formula	system	theory	remark	total electron ionization cross section at 200 eV [Å²]	total electron ionization cross section at 500 eV [Å²]	total electron ionization cross section at 1000 eV [Å²]
gaseous Si(CF3)Cl3	name: trichloro(trifluoromethyl)silane	binary-encounter-Bethe (BEB) theory on Hartree-Fock orbitals with an ωB97M-V threshold	not checked against measurements	12.0	7.36	4.55
gaseous CF3O	name: trifluoromethoxy radical	binary-encounter-Bethe (BEB) theory on Hartree-Fock orbitals with an ωB97M-V threshold	not checked against measurements	4.96	3.38	2.18
gaseous SiHF3	name: trifluorosilane	binary-encounter-Bethe (BEB) theory on Hartree-Fock orbitals with an ωB97M-V threshold	not checked against measurements	4.78	3.16	2.02